Computed values

According to PBE0-D3(BJ), gaseous CuBr2 has a Cu-Br distance (centre to ligand) of 2.177 Å, an intrinsic atomic orbital charge on the central Cu of 0.89 e and a Bader charge on the central Cu of 0.76 e.